Computed values

[DFT (r2SCAN)] β-Si3N4, Mn-for-Si substitution: Mn–N nearest-neighbour bond length for charge -2 = 1.97 angstrom, displacement of Mn from the lattice site in charge state -2 = 0.08 angstrom
[r2SCAN+rVV10//rev-vdW-DF2] the reaction SiBr3* → SiBr2* + Br* on Si-terminated Mo3Si(110) (remark: the same calculation in rev-vdW-DF2 missed its lab check): energy barrier for the surface reaction from the adsorbed initial state = 0.22 eV
[PBEsol + transition-state theory with r2SCAN vibrations] Zr vacancy on Si-terminated C49 ZrSi2(021), unreconstructed surface (remark: the same calculation in r2SCAN missed its lab check on pure metals' adatoms; its lowest form is Si vacancy plus Si on Zr's site; a lower path may exist; a lower form of the defect may exist; may not be converged with the cell's size; another, rearranged cut of this plane is lower; this ideal face wouldn't be stable in equilibrium; an unusually large prefactor, for which the harmonic approximation is untested): log10 D_defect (cm²/s) at 300 °C, ∥ [100] = -23.8, log₁₀ δD (surface mass transport, cm³/s, 100 °C, along [100], stoichiometric) = -60.4, log₁₀ δD (surface mass transport, cm³/s, 300 °C, along [100], stoichiometric) = -42.1, log₁₀ δD (surface mass transport, cm³/s, 400 °C, along [100], stoichiometric) = -37.0
[rev-vdW-DF2] CF3CHO(ads) → CF3CO(ads) + H(ads) on the Ir(211) surface: transition-state C–H bond length for the bond being broken = 1.44 angstrom, imaginary frequency of the transition state (magnitude, rigid slab) = 565 cm-1, net atomic Bader charges summed over the adsorbate in the transition state = -0.41 e, zero-point vibrational energy correction to the forward reaction barrier = -0.12 eV
[r2SCAN+rVV10//rev-vdW-DF2] layer of adsorbed N(CH3)2 on the Si-terminated PtSi(011) slab (axes labelled so that b < a < c), A = 1.58 nm² (remark: not checked against measurements; the surface itself rearranges): average formation energy per adsorbate at a coverage of 5.7 nm⁻², relative to gas-phase CH4, NH3 and H2 = 0.97 eV
[DFT (r2SCAN)] Si at the (10-13)[1-210] symmetric tilt grain boundary in hcp Ru, substituting for Ru 3.6 Å from the boundary plane, one solute atom per 0.67 nm² (remark: this method missed its lab check): ΔE_seg (bulk Ru substitutional reference, negative = exothermic segregation) = 0.03 eV
[DFT (r2SCAN)] interstitial O in amorphous InGaZnO4 (cooled at 270 K/ps), charge -1, with O bonded to Zn at 2.09 Å, Ga at 2.13 Å, In at 2.28 Å, In at 2.34 Å (remark: a learned potential made the glass): AIM charge q(O) of that atom = -1.12 e
[r2SCAN+rVV10] SiO2 (amorphous), reaction Si-O + H2O → Si-OH + H-O of one molecule with one Si-O bond, one site chosen for a low-lying TS, d(Si–O) = 1.61 Å, ∠Si–O–Si = 132°, 4 O on the attacked Si, 2 Si on the leaving O (remark: a learned potential made the glass): theoretical band gap at Γ of the host cell before the molecule is added = 6.27 eV, theoretical Eg (supercell, Γ, pre-reaction complex) = 5.41 eV, theoretical band gap Eg of the simulation cell (Γ point, product) = 6.14 eV
[LDA on r2SCAN+rVV10 geometries] a free-standing (101) film of 5 cation layers cut from tetragonal (P42/nmc) HfO2, indexed on a 3.6 × 3.6 × 5.2 Å cell, with 1 × (3 O replaced by 2 N) on each face per 45 Å² cell (remark: not checked against measurements): bulk energy of the parent phase with respect to monoclinic P21/c bulk = 114.6 meV per cation
[HSE06 ΔSCF on r2SCAN geometries] Ga1 N1, Sn-for-Ga substitution, charge +1, atom: Ga with 4 N at 1.93 to 1.97 Å, 3.2 Å from the defect (remark: such values missed their lab check, which had only other elements): Ga 2p binding energy shift with respect to the pristine bulk = 0.46 eV
[DFT (r2SCAN)] GaP (F-43m), slip by 1/2[1-10] on (111), in the glide set (remark: not checked against measurements): unstable stacking fault energy γ_usf with relaxation only normal to the slip plane = 4154 mJ/m², position of the unstable stacking fault as a fraction of the slip vector (normal relaxation only) = 0.5, τ_max (relaxed only along the normal) = 40.36 GPa
[LAK ΔSCF on r2SCAN geometries] In-Ga-Zn oxide (amorphous, 2:3:1 metal atomic ratio), O atom (neighbours Ga at 1.96 Å (which has 5 O), In at 2.05 Å (5 O), In at 2.09 Å (6 O)), pristine, quenched model 2 (remark: not checked against measurements; a learned potential made the glass): O 1s chemical shift in binding energy, referenced to the average of all O sites in the defect-free film = -0.74 eV